| crystal | case | theory | shortest Sn(adsorbate)-Cu(surface) bond length [angstrom] | shortest I(adsorbate)-Cu(surface) bond length [angstrom] |
|---|---|---|---|---|
| SnI$_4$ adsorbed on the bare (111) facet of Cu | coverage 1.14 per nm², reacted: split into SnI2 (on Cu) and 2 × I (on Cu), 2 I-Sn bonds opened | r²SCAN+rVV10 | 2.58 | 2.69 |